Calculated properties

DFT-r2SCAN run on Al (space group Fm-3m), Hf on Al's site at the top of the slip by 1/6[11-2] on (111) (remark: not checked against measurements) finished: segregation energy (on the site nearest the fault plane, negative if bound) = -0.191 eV, change in the fault energy per 1% of sites (estimated for a dilute random solution) = -9.6 mJ/m²
B2GP-PLYP-D3(BJ)//ωB97X-D3(BJ) run on the gas-phase dissociative ionization e⁻ + Ta(NtBu)Br2 → Ta(NtBu)Br⁺ + Br + 2 e⁻ (remark: not checked against measurements) finished: thermochemical threshold energy at 0 K = 11.44 eV
r²SCAN-D4//ωB97X-D3(BJ) run on gas-phase dissociation LaH(OMe)2 → La(OMe)2 + H (remark: not checked against measurements) finished: bond dissociation energy at 0 K = 2.67 eV
optB88-vdW//rev-vdW-DF2 run on CoAl(110), Al/Co-terminated: CH* → C* + H* (remark: not checked against measurements) finished: reaction energy (each species adsorbed separately) = 0.08 eV
DFT-r2SCAN run on B replacing Si at a (110) twin boundary in NiSi (MnP-type), GB solute coverage = 1.47 atoms nm⁻² (remark: not checked against measurements) finished: segregation energy from the same sort of site in bulk NiSi (negative if bound) (most stable site) = -0.39 eV
r²SCAN ΔSCF on r²SCAN+rVV10 geometries run on Mo(110) slab with a p(2×1) array of O adatoms in threefold-coordinated hollows (½ monolayer), Si atom (in C3H9Si; bonded to 3 C, and to O of the surface) of reacted SiMe3(OEt) (split into C3H9Si (on O) and C2H5O (on Mo)), adsorbed at a surface density of 0.89 × 10¹⁴ per cm² (remark: not checked against measurements; other products may be lower) finished: core-level Si 2p3/2 binding-energy shift (relative to Si bonded to O and 3 C in gaseous SiMe3(OEt), after adding the adsorbate-free surface's work function) = -0.04 eV, initial-state part of the Si 2p3/2 shift (relative to Si bonded to O and 3 C in gaseous SiMe3(OEt), after adding the adsorbate-free surface's work function) = 1.74 eV, final-state (screening) part of the Si 2p3/2 shift (relative to Si bonded to O and 3 C in gaseous SiMe3(OEt), after adding the adsorbate-free surface's work function) = -1.78 eV
LAK on r²SCAN geometries run on a-InGaZnO (In:Ga:Zn = 3:2:1), In atom (with a share of the trapped electrons; neighbours O at 2.10, 2.25, 2.33 and 2.40 Å; nearest metal In at 2.82 Å; 2.94 Å from the defect) at interstitial H (charge -1; as a hydroxyl; nearest metals In at 2.6 Å, In at 2.7 Å, In at 2.9 Å, In at 2.9 Å and Ga at 3.2 Å) (remark: such values missed their lab check, which had only other elements; a learned potential made the glass; it may ionize in a larger cell; metals trap two of the electrons, and in HSE06 such forms are almost never as stable as charge +1) finished: quadrupole coupling C_Q of ¹¹⁵In = -298 MHz, field-gradient asymmetry η = 0.48
transition-state theory on rev-vdW-DF2//r²SCAN+rVV10 run on Cu(111) whose terrace holds 1.1 I atoms per nm², etch step *CuI + *I → CuI2(g) (the Cu is an adatom, and takes I from the terrace), 0.88 nm² surface cell (remark: not checked against measurements; the products lie above the transition state) finished: log10 of the rate constant of crossing the barrier in s⁻¹ (25 °C) = 11.1, log10 of the rate constant of crossing the barrier in s⁻¹ (250 °C) = 11.7, log10 of the rate constant of crossing the barrier in s⁻¹ (600 °C) = 12.0
rev-vdW-DF2//r²SCAN+rVV10 run on non-crystalline HfO2 with 6.7 surface OH groups per square nanometer, reaction [C4H9S]* + Ru(tmm)(CO)3 → [C4H9S]Ru(tmm)(CO)2* + CO (Ru(tmm)(CO)3 = tricarbonyl(trimethylenemethane)ruthenium) at a full inhibitor layer of butanethiol (bound by BuSH + OH* → C4H9S* + H2O; 3.3 per nm²), 1.19 nm² supercell (remark: not checked against measurements; an unconfirmed saddle; one patch of a glass that a learned potential made) finished: transition-state energy (relative to the separated reactants) = 1.12 eV, activation barrier (from the adsorbed state) = 1.67 eV
LAK on r²SCAN geometries run on amorphous InGaZnO4 quenched at 3 K/ps, O atom (bonded to 2 In, 1 Ga and 1 Zn; 2.43 Å from the defect) at interstitial H (charge +1; as a hydroxyl; nearest metals Zn at 2.4 Å, Zn at 2.4 Å, In at 2.5 Å, Ga at 2.6 Å and Ga at 2.9 Å) (remark: such values missed their lab check; a learned potential made the glass; includes a lasting rearrangement of the glass) finished: quadrupole coupling C_Q of ¹⁷O = -1.81 MHz
r²SCAN+rVV10 run on bare W(110), reaction Hf(OiPr)4 → C12H27HfO4* + H* (by C-H scission; Hf(OiPr)4 = tetraisopropoxohafnium) at a full inhibitor layer of aniline (bound by aniline → C6H6N* + ½ H2; 2.0 per nm²), 1.48 nm² cell finished: reacting C-H distance at the transition state = 1.39 Å, reacting H-W distance at the transition state = 1.83 Å, reacting C-W distance at the transition state = 2.52 Å
r²SCAN + T-matrix and Boltzmann transport run on 3C-carborundum (space group F-43m, #216), interstitial As atom, +5 charge state, excluding phonon scattering by free carriers (remark: this method missed its lab check on dopants that give free carriers; the defect's scattering is probably a little low; may not be converged in the phonon mesh; rough, as it's largely extrapolated to long waves) finished: lattice thermal conductivity at 300 K (1e21 defects/cm³) = 74.3 W/(m K)
r²SCAN+rVV10 run on OH/H-terminated Ge(100)-(2×1) (one of each per dimer, all OH on the same side of the dimer row), band of the Ge-H stretch of GeH bonded to three Ge (3 modes per cell) at the reacting site after the step O-H* + HfCl4 → O-HfCl3* + HCl, cell area 1.3 nm² (remark: the product may have lower forms) finished: harmonic wavenumber of the band's lowest mode = 2095 cm-1, harmonic wavenumber of the band's highest mode = 2106 cm-1
optB88-vdW//r²SCAN+rVV10 run on non-crystalline Ta2O5 with 4.7 surface OH groups per square nanometer, tetrakis(dimethylamido)hafnium adsorbed on a full inhibitor layer of ethanol (bound by EtOH + OH* → C2H5O* + H2O; 4.7 per nm²), less one molecule per cell,, 1.27 nm² supercell (remark: not checked against measurements; one patch of a glass that a learned potential made; the slab has a lower form) finished: molecular adsorption energy (negative if bound) = -2.03 eV
r²SCAN-D4//ωB97X-D3(BJ) run on gas-phase DEA reaction AlH2I + e⁻ → AlH2 + I⁻ (remark: not checked against measurements) finished: thermochemical threshold energy at 0 K = 0.55 eV
rev-vdW-DF2//r²SCAN+rVV10 run on bare TiN(100) slab, bis(ethylcyclopentadienyl)ruthenium adsorbed on a full inhibitor layer of 1,2,4-triazole (bound by triazole → C2H2N3* + ½ H2; 5.6 per nm²), less one molecule per cell,, 1.78 nm² supercell (remark: not checked against measurements) finished: molecular adsorption energy (negative if bound) = -0.87 eV
rev-vdW-DF2//r²SCAN+rVV10 run on clean α-Al2O3(0001), reaction Al(acac)* + Hacac(g) → Al(acac)2* + H* (on O) at a top Al atom (originally bonded to 3 O), 1.37 nm² surface cell (remark: not checked against measurements; a state may be metastable; crowded by its periodic images) finished: reaction energy of the ligand's uptake = -2.28 eV
LAK run on interstitial O in a stack of amorphous SiO2 between W(110) electrodes with 1.8 more O per nm², 8.6 Å from the electrode's outer plane at interface 2, in the amorphous SiO2, 8.8×10¹³ per cm² (remark: one site in one model; unstable Bader basins) finished: number of Bader electrons that the electrode gains from the defect = -0.38, Bader charge of the O atom = -1.63 e
DFT-PBEsol run on Pb2Bi2Te5 (space group P-3m1, #164), r²SCAN geometry (remark: without dispersion, so weakly bound layers or chains may lie too far apart; its Fermi surface is small, so slight doping could change this greatly; it has a gap, or nearly one, in some functional, so may be no metal) finished: mean Fermi velocity = 4.70 ×10⁵ m/s
r²SCAN + harmonic transition-state theory run on gold dialuminide (AuAl2) (space group Fm-3m, #225), N interstitial migration, p(N2) = 1 bar, dilute-solution approximation, compound formation neglected (remark: not checked against measurements) finished: log10 of the permeability in atoms/(m s) (100 °C) = -5.4, log10 of the permeability in atoms/(m s) (400 °C) = 5.1, log10 of the permeability in atoms/(m s) (800 °C) = 10.1
ωB97M-V//ωB97X-D3(BJ) run on gaseous Sr(OH)⁻, anion of: hydroxostrontium finished: ground-state spin multiplicity = 1
LAK on r²SCAN geometries run on amorphous In-Ga-Zn oxide (In:Ga:Zn = 2:1:1), O atom (bonded to 2 In and 1 Ga; to 2 In and 2 Ga without the defect; 2.60 Å from the defect) at an O vacancy holding two H (charge 0; as two H on metals; the missing O was bonded to 1 In, 1 Ga and 1 Zn; nearest metals Zn at 1.5 Å, Ga at 2.0 Å, In at 2.2 Å, Ga at 2.8 Å and Zn at 3.7 Å) (remark: such values missed their lab check; a learned potential made the glass; the sign means little, as η is near 1) finished: quadrupole coupling C_Q of ¹⁷O = -3.93 MHz
DFT-HSE06 run on beta-trisilicon tetranitride (space group P63/m, #176), interstitial Au atom, at the lowest point of the migration energy curve (remark: not checked against measurements) finished: relaxation volume (charge +1, Fermi level at the valence band top) = 4.7 Å³, relaxation volume (charge +1, Fermi level at the conduction band bottom) = 6.9 Å³
scalar-relativistic CCSD(T) run on isolated system of one neutral yttrium atom and one neutral tantalum atom, lowest state found, E(AB) − E(A) − E(B) (remark: not checked against measurements; lacks spin-orbit coupling, which matters here; less sure, as one determinant describes the pair poorly) finished: interaction energy (2.2 Å apart) = -1.215 eV